PtO₂ in P6₃mc, no. 186 | HSE06+D3 | net moment 0.0 μB/atom
PbLa₂Te₄ in I4̄2d, no. 122 | HSE | calculated least direct gap 1.78 eV | calculated band gap with spin-orbit coupling 1.29 eV | density 7.20 g/cm³ | energy above competing phases 36 meV/atom
BaAlBO4 in R3 | HSE (remark: without LO-TO splitting) | top optical phonon 1001 cm-1
BiSc3(BO3)4 in R3 | G0W0 from r²SCAN (with r²SCAN's spin-orbit coupling added) | calculated least direct gap by G0W0 with spin-orbit coupling 5.44 eV | calculated excess of the least direct gap over the band gap by G0W0 with spin-orbit coupling 0.06 eV